Simulation summary

BaSrNb4O12 (P4/mmm), (211) surface, ending in half a plane of O over 2 Nb
functional: r2SCAN meta-GGA
average surface energy: 0.71 J m⁻²
mean surface stress (fxx + fyy)/2 (tension positive): 0.4 N/m

HfO2 (Pca21), La on Hf's site next to Si on Hf's site
functional: HSE06 hybrid DFT
remark: the host may rearrange around La_Hf–Si_Hf(+2); the host may rearrange around La_Hf(+2)
complex binding energy (> 0 is attractive) for Fermi level at the host's own trapped hole's level: 0.42 eV

Ca5Si3 (I4/mcm, No. 140), (112) slab, top layer 2 Ca, then Ca and, on the other side, top layer Ca, then 2 Ca
functional: r2SCAN meta-GGA
average surface energy: 0.81 J m⁻²
mean surface stress (fxx + fyy)/2 (tension positive): 0.9 N/m

Fe2P-type Mn2P (P-62m), (11-21) surface, ending in 2 P over 2 Mn
functional: r2SCAN meta-GGA
workfunction: 4.40 eV